Computed values

Q: What does r²SCAN give for a WSi2/Si(111) stack, with segregated Te?
A: The interfacial energy is 1.78 J m⁻².

Task: estimate the r2SCAN+rVV10 result for hexagonal MoTe2(0001) grown on Cu2CdSnTe4(101).
Answer: ideal work of separation 0.24 J m⁻², shortest interatomic distance across the interface 3.65 angstrom and interfacial dipole -0.21 eV